Computed values

r²SCAN predicts that the hydrogen–oxygen complex (H_i–O_i) in ZnGaInO4 (#10) (cation-ordered cell, M = 1 μB at charge +2, M = 0 μB at charge +1, metastable structure in charge state +1) (remark: the pair isn't bound at some charges; one charge would lose its carrier to a band; such energies were too low in their lab check) has a classical (Franck-Condon) emission energy for radiative electron capture at charge +2 of 0.98 eV and an E_opt (vertical), hole photoionization to the valence band from charge +2 of 0.81 eV.
r2SCAN+rVV10 predicts that wurtzite GaN alloyed with Sc at 16.7% of the cation sites ((0001) epitaxial film, biaxial strain of -3%, alloy modelled by one Ga40Sc8N48 SQS, spatially uniform P reversal passing through hexagonal BN-like layers) has an average volume per cation in the transition-state structure of 24.33 Å^3, a saddle-point c/a ratio of 1.818 and a calculated VBM–CBM gap (at the transition state) of 1.9 eV.
r2SCAN+rVV10 on rescaled PBEsol geometries gives a large two-dimensional adatom island on the (111) face of Rh (#225) (unreconstructed, Wulff construction at 0 K from the close-packed A (square microfacet) and B (triangular microfacet) steps and the open step along [11-2]) (remark: this method missed its lab check; run without spin, though a magnetic state lies lower) a ratio of maximum to minimum island width of 1.14, a ratio of total A-step length to island perimeter, LA/L_tot of 40 %, a proportion of the island's edge length made up of B-type steps of 55 % and a relative contribution of open step edges parallel to [11-2] to the island's boundary length of 5 %.
scalar-relativistic r2SCAN predicts that an isolated pair of neutral Nb and W atoms (lowest electronic state found, spin-unrestricted) (remark: spin-contaminated, so the true ground state's may differ) has a number of excess majority-spin electrons at a distance of 2 Å of 1.